First-principles data

compound	case	method	remark	saddle-point energy relative to the neutral site and H$_2$O at infinite separation [eV]
near-interfacial V_O in model 2 of an amorphous SiO$_2$/InGaZnO$_4$ bilayer, both layers amorphous	1.8 Å into the amorphous SiO2 from interface 1, total charge 0, reaction: Si-Si + H2O → Si-OH + H-Si	DFT (r2SCAN)	one path at one site in one model; the bonds that change differ from those named; may include a change elsewhere in the stack; more than one step, with one saddle converged; not checked against measurements	-0.10